Simulation summary

In the lab, unstrained ZnO (wurtzite, P63mc) shows a hole mass of 0.59 m_e (single value). GGA-PBEsol predicts that rock-salt ZnO [Fm-3m] (-0.8% biaxial strain in the (001) plane) (remark: doubtful) has a hole conductivity effective mass (directional harmonic mean) of 0.747 mₑ.
GGA-PBE predicts that Al2 Ga1 N1 P2 [I-4m2] has a hole conductivity effective mass (directional harmonic mean) of 0.252 mₑ.
DFT-LDA predicts that ordered Ta₁.₅Nb₀.₅O₅ [Pm] (ε_biax = +1.2% in the (001) plane) (remark: doubtful) has a hole conductivity effective mass (directional harmonic mean) of 5.513 mₑ.
vdW-DF2 predicts that CdI2-type MgI2 [P-3m1] (+2.4% biaxial strain in the (0001) plane, other dimensions held) has a hole conductivity effective mass (directional harmonic mean) of 0.638 mₑ, an energy difference ΔE with respect to the unstrained lattice of 7.753 meV/atom and an average in-plane stress (tensile positive) of 1.406 GPa.
DFT-LDA gives Nb1 O8 Ta1 Y2 [C2] a hole conductivity effective mass (directional harmonic mean) of 1.797 mₑ.
PBE+D3(BJ) gives MoSSe [P63mc] (+1.6% uniaxial strain along [1-100], other dimensions held) a hole conductivity effective mass (directional harmonic mean) of 0.756 mₑ, an energy difference ΔE with respect to the unstrained lattice of 2.752 meV/atom and a σ_uniaxial (tensile > 0) of 3.159 GPa.
r²SCAN predicts that hexagonal lithium peroxide [P6₃/mmc] has a hole conductivity effective mass (directional harmonic mean) of 3.050 mₑ.
GFN1-xTB (tight binding) predicts that ZrSi4C5 [P3m1] (remark: doubtful) has a hole conductivity effective mass (directional harmonic mean) of 2.025 mₑ.